IrNi6Cu (P4/mmm)
functional: r2SCAN
total magnetic moment per atom: 0.63 μB per atom

HfTa3C3Si (R3m, No. 160)
functional: MACE-MPA-0 (machine-learned potential)
isotropic shear modulus μ (Hill approximation): 91.30 GPa
Hill Young's modulus E_H: 241.1 GPa
stiffness matrix element C11: 420.4 GPa
stiffness matrix element C12: 152.8 GPa
stiffness matrix element C13: 154.6 GPa
stiffness matrix element C33: 285.0 GPa

Ta3Zr2CN4 (P3m1, No. 156)
functional: PBEsol
formation enthalpy: -1.16 eV/atom

YMgAsO (P4/nmm, No. 129)
functional: PBEsol
formation enthalpy: -2.01 eV/atom

Sn2Se3 (tin sesquiselenide) (R-3, No. 148)
functional: r2SCAN
volume per atom: 28.8 Å^3/atom

B2 VRu (Pm-3m, No. 221), at 16 gigapascals
functional: r2SCAN
D(E) averaged from about 0.2 eV below to about 0.2 eV above E_F: 1.419 states/eV per atom
mean magnitude of the group velocity on the Fermi surface: 3.474 10⁵ m/s

Cd5S2Se2Te (P1, No. 1), Cm configuration, 47% heteroatomic pairs
functional: r2SCAN
volume per atom: 23.1 Å^3/atom

Zr2SnSSe5 (P3m1, No. 156)
functional: r²SCAN+D3(BJ)
electron effective mass m*: 0.46 m_0

ScSeCl7 (P1, No. 1)
functional: PET-MAD-S 1.6+D3(BJ) (machine-learned potential)
lowest zone-center optical phonon frequency (negative if imaginary): 34.61 cm⁻¹

FeCoPd6 (P4/mmm, No. 123), at 2.5 gigapascals
functional: MACE-MPA-0 (machine-learned potential)
volume per atom: 14.5 Å^3/atom

Li3Cu3P2S8 (P1, No. 1)
functional: r2SCAN
calculated electronic band gap: 1.99 eV

Ba2CaNb3O9 (P-3m1, No. 164)
functional: r2SCAN
volumetric mass density: 6.073 g/cm3
mean nearest-neighbour distance: 2.196 Å
length of lattice vector a: 5.756 Å
length of lattice vector c: 7.027 Å
mean distance between the barium site and the 12 closest atoms: 2.885 Å

NaAgS (Cmme, No. 67)
functional: SevenNet-0 (machine-learned potential)
compression modulus: 28 GPa

Ti2SSeTe2 (R3m, No. 160), fixed Mo2SSeTe2 cell
functional: HSE06+D3(BJ)
calculated electronic band gap: 0.00 eV

V2Cr2C3 (C2/m)
functional: WC
remark: doubtful: it includes the strain energy of another functional's geometry
formation enthalpy: -0.41 eV/atom

RhSn2 (Cmce, No. 64), uniaxially strained by -2% along [100]
functional: r²SCAN+SOC
remark: doubtful: the average over energy may be far from the value at the Fermi level itself, and can even change the other way
D(E) averaged from about 0.4 eV below to about 0.4 eV above E_F: 0.362 states/eV per atom

Ga (gallium) (Im-3m, No. 229)
functional: r²SCAN+D3(BJ)
calculated electronic band gap: 0.00 eV
experimental value: Ga (Cmce): band gap = 0 eV (a metal, no gap)

ScLuO3 (R-3c), on the lattice of YLuO3
functional: PBEsol
electron effective mass m*: 0.60 m_0

Mg3HgS4 (Pmm2, No. 25)
functional: PET-OMat-S (machine-learned potential)
volume per atom: 24.0 Å^3/atom

ScInTeS5 (P1, No. 1)
functional: PBEsol
volume per atom: 27.3 Å^3/atom

PtGa (Pm-3m, No. 221)
functional: r2SCAN
calculated electronic band gap: 0.00 eV
experimental value: PtGa (B20, P213): band gap = 0 eV (a metal, no gap)

RuPdGe2Si2 (R-3m)
functional: r2SCAN
length of lattice vector a: 4.099 Å
length of lattice vector c: 20.26 Å
volumetric mass density: 6.911 g/cm3
mean nearest-neighbour distance: 2.502 Å

AgTl5 (I4/mcm)
functional: r2SCAN
D(E) averaged from about 0.4 eV below to about 0.4 eV above E_F: 0.421 states/eV per atom
isotropic shear modulus μ (Hill approximation): 4.46 GPa
Hill Young's modulus E_H: 12.80 GPa
stiffness matrix element C11: 36.96 GPa
stiffness matrix element C12: 30.47 GPa
stiffness matrix element C13: 28.13 GPa

A15 Nb3Te
functional: HSE06
D(E) averaged from about 0.2 eV below to about 0.2 eV above E_F: 0.427 states/eV per atom